Simulation summary

crystal & symmetry & functional & remark & formation energy referenced to the C2/m phases of SrCa$_{5}$O$_{6}$ and SrMg$_{5}$O$_{6}$ [meV/atom] \\
\hline
SrCa2Mg3O6 & C2/m & SCAN & doubtful: it includes the strain energy of another functional's geometry & 63.35 \\